Simulation summary

Calculations on CH2OH adsorbed on Ru(0001) precovered with 11.8 O per nm² (1.02 nm² cell) with rev-vdW-DF2 yield an adsorbate net charge from Bader charge analysis of 0.08 e, a work function shift upon adsorption of -0.26 eV and a harmonic ν_max of the adsorbate of 3548 1/cm.
Calculations on SiCl on Si-terminated NiSi2(111) with 15.6 preadsorbed Si atoms per nm² (1.15 nm² cell) with rev-vdW-DF2 (remark: the surface itself rearranges) yield an adsorbate net charge from Bader charge analysis of 0.00 e, a work function shift upon adsorption of -0.06 eV and a harmonic ν_max of the adsorbate of 523 1/cm.
Calculations on C2* on Al/Co-terminated CoAl(110) precovered with 14.3 Al*/nm² (0.91 nm² cell) with rev-vdW-DF2 (remark: an adsorbed state may be short-lived) yield an adsorbate net charge from Bader charge analysis of -1.96 e, a work function shift upon adsorption of 0.04 eV and a harmonic ν_max of the adsorbate of 1772 1/cm.
Calculations on RuCl2(CO)3* on CsCl-structured RuSi(110), Ru/Si-terminated, precovered with 4.1 I nm⁻² (0.97 nm² cell) with rev-vdW-DF2 yield an adsorbate net charge from Bader charge analysis of -0.31 e, a work function shift upon adsorption of -0.13 eV and a harmonic ν_max of the adsorbate of 2088 1/cm.
Calculations on C2H5 adsorbed on Ir(111) precovered with 1.9 (MeCp) per nm² (1.61 nm² cell) with rev-vdW-DF2 yield an adsorbate net charge from Bader charge analysis of -0.15 e, a work function shift upon adsorption of -0.10 eV and a harmonic ν_max of the adsorbate of 2959 1/cm.
With rev-vdW-DF2, we obtain for Al(CH3)2* on Al/Rh-terminated RhAl(110) precovered with 15.8 Al*/nm² (1.01 nm² cell) an adsorbate net charge from Bader charge analysis of -0.28 e, a work function shift upon adsorption of -0.37 eV and a harmonic ν_max of the adsorbate of 3010 1/cm.
Calculations on CHCHC on Si-precovered (15.3 nm⁻²) Ni-terminated δ-Ni2Si(100), b<a<c (1.05 nm² cell) with rev-vdW-DF2 yield an adsorbate net charge from Bader charge analysis of -2.50 e, a work function shift upon adsorption of -0.30 eV and a harmonic ν_max of the adsorbate of 2992 1/cm.
With rev-vdW-DF2, we obtain for CH3CH2O adsorbed on Rh(111) precovered with 3.0 PF3 per nm² (1.01 nm² cell) an adsorbate net charge from Bader charge analysis of -0.36 e, a work function shift upon adsorption of -0.48 eV and a harmonic ν_max of the adsorbate of 3020 1/cm.